First-principles data

| Crystal | Symmetry | System | Functional | Remark | Result |
|---|---|---|---|---|---|
| polar Pca2₁ phase of ZrO₂ with 3.12 cat.% Ba and compensating vacancies on 1.56% of O sites | - | (111) thin film under +3% epitaxial strain, equal biaxial, one Zr₃₁BaO₆₃ SQS supercell, single-domain, Cartesian 1 along the longest lattice vector of the polar cell, 3 along +P with fluorite as the zero of polarization | PBEsol | not checked against measurements | elastic constant C11 216 GPa; elastic constant C22 312 GPa; elastic constant C33 320 GPa; elastic constant C23 91 GPa; elastic constant C13 51 GPa; elastic constant C12 69 GPa |
| SOCl⁻ formation by electron attachment to gas-phase SO₂Cl with loss of a neutral oxygen atom | - | - | B2GP-PLYP-D3(BJ)//ωB97X-D3(BJ) | not checked against measurements; a ground state's spin is unsure | thermochemical threshold energy at 0 K 1.65 eV |
| HI adsorbed on Ru(0001) precovered with 11.8 O per nm² | - | 1.02 nm² cell | r2SCAN+rVV10//rev-vdW-DF2 | the same calculation in rev-vdW-DF2 missed its lab check on clean surfaces | adsorption energy (negative if bound) -0.72 eV |
| isolated neutral Na–Cs diatomic system | - | for the lowest state found, signed by the polarity of the cesium end | scalar-relativistic r2SCAN | - | dipole moment (1.2 Å apart) 3.85 D; dipole moment (1.3 Å apart) 3.82 D; dipole moment (1.4 Å apart) 3.90 D; dipole moment (1.5 Å apart) 4.00 D; dipole moment (1.6 Å apart) 4.09 D; dipole moment (1.8 Å apart) 4.16 D |
| Y–Ge co-doped polar o-phase Hf₀.₅Zr₀.₅O₂ (Pca2_1) with Y on 6.25% and Ge on 3.12% of cation sites, compensated by vacancies on 1.56% of O sites | - | fully relaxed, one Zr₁₅Hf₁₄Y₂GeO₆₃ special quasirandom structure (SQS), single-domain, x_1 along the long axis and x_3 along P, with P referenced to fluorite | LDA | not checked against measurements | piezoelectric constant d31 -0.7 pm/V; piezoelectric constant d32 -1.9 pm/V; piezoelectric constant d15 -0.2 pm/V; piezoelectric constant d24 9.7 pm/V |
| amorphous Ta2O5 with 4.7 OH per nm² | - | reaction O-H* + MoO2Cl2 → O-MoO2Cl* + HCl at a full inhibitor layer of butanethiol (bound by BuSH + OH* → C4H9S* + H2O; 3.1 per nm²), 1.27 nm² cell | r2SCAN+rVV10 | one patch of a glass that a learned potential made; the slab has a lower form | Bader charge of the reacting O atom at the transition state -1.19 e; Bader charge of the reacting H atom at the transition state 0.51 e; Bader charge of the reacting Mo atom at the transition state 2.57 e; Bader charge of the reacting Cl atom at the transition state -0.57 e |
| Ge–Ge bond scission by HF₂⁻ in water for the germanium model cluster GeH(GeH₃)F–GeH₃ | - | 3 extra explicit H2O, [etchant] = 1 M, associative pathway | LC-ωPBE-D3(BJ)/SMD//B3LYP-D4 | this method missed its lab check; ωB97M-V's barriers for Ge and SiGe are far above those from measured etch rates | Gibbs energy barrier at 25 °C (largest rise from the reactants or any minimum reached first) 155.0 kJ/mol; log10 of the Eyring rate per bond in s⁻¹ (25 °C, 1 mol/L of etchant) -14.4 |
| CCHCO* → CHC* + CO* on Mo(110) | - | - | rev-vdW-DF2 | this method missed its lab check | activation barrier from the adsorbed reactant 0.73 eV |
| wurtzite GaN doped with 16.7% Gd on the cation sites | - | (0001) film, in-plane biaxial strain +1%, a single quasi-random Ga₄₀Gd₈N₄₈ configuration | PBEsol | the same calculation in r2SCAN+rVV10 missed its lab check | optical permittivity perpendicular to c 6.48; optical permittivity along c 6.56 |
| diamond cubic elemental silicon | Fd3̄m, no. 227 | Re_Si, charge -1, atom: Si with 1 Re at 2.34 Å and 3 Si at 2.36 Å, 2.3 Å from the defect | r2SCAN ΔSCF | such values missed their lab check; one k-point can split like atoms by about 0.3 eV; the frozen core may make Si's shifts 10 to 20% too large | core-level Si 2p binding-energy shift (relative to the perfect crystal) -0.83 eV; initial-state part of the Si 2p shift (relative to the perfect crystal) -0.83 eV; final-state (screening) part of the Si 2p shift (relative to the perfect crystal) 0.00 eV |
| gas-phase reaction HCHO → CO + H2 | - | - | r2SCAN-D4//PBE0-D3(BJ) | the same calculation in ωB97M-V missed its lab check on main-group barriers | activation enthalpy at 298 K (one step) 322.7 kJ/mol |
| amorphous In-Ga-Zn oxide (In:Ga:Zn = 3:2:1) | - | O atom (bonded to 1 In, 1 Ga and 1 Zn; 3.71 Å from the defect) at an O vacancy (charge +2; the missing O was bonded to 2 In and 1 Zn; nearest metals In at 2.3 Å, In at 2.6 Å, Zn at 2.8 Å, Ga at 2.9 Å and Ga at 3.4 Å) | r2SCAN | such values missed their lab check; a learned potential made the glass | quadrupole coupling C_Q of ¹⁷O 3.99 MHz; field-gradient asymmetry η 0.36 |